Simulation summary

Task: estimate the DFT-r2SCAN result for Rh4Pb5 (Fmmm).
Answer: energy of formation -0.14 eV per atom

Q: What does r2SCAN+rVV10 give for C12H14AgF6N6Sb (C2/c)?
A: The energy of formation is -0.48 eV per atom.

Task: estimate the DFT-r2SCAN result for tetragonal RuInSn (P4/nmm, No. 129).
Answer: energy of formation -0.16 eV per atom

Q: What does r2SCAN+rVV10 give for CsPuS2 (R-3m)?
A: The energy of formation is -1.96 eV per atom.

Q: What does DFT-r2SCAN give for cubic Ba$_8$In$_3$ (Pm-3m, No. 221)?
A: The energy of formation is -0.29 eV per atom.

Q: What does r2SCAN+rVV10 give for TlAgTcCl6 (P-31c)?
A: The energy of formation is -1.01 eV per atom.

Q: What does DFT-r2SCAN give for tetragonal Ca$_2$Ag$_5$Ga$_2$ (P4/mmm, No. 123)?
A: The energy of formation is -0.23 eV per atom.

Task: estimate the DFT-r2SCAN result for triclinic Ba$_4$Sr$_5$Ca$_3$ (P-1, No. 2).
Answer: energy of formation -0.02 eV per atom

Task: estimate the DFT-r2SCAN result for monoclinic Pt$_3$Cu$_2$Zn$_4$ (C2/m, No. 12).
Answer: energy of formation -0.40 eV per atom

Q: What does r2SCAN+U give for monoclinic Zn$_2$CrWO$_6$ (P2$_1$/c, No. 14)?
A: The energy of formation is -1.96 eV per atom.

Task: estimate the DFT-r2SCAN result for FeNi5Pt2 (Pbam).
Answer: energy of formation -0.16 eV per atom

Task: estimate the DFT-r2SCAN result for cubic Co$_7$Ir (Fm-3m, No. 225).
Answer: energy of formation 0.01 eV per atom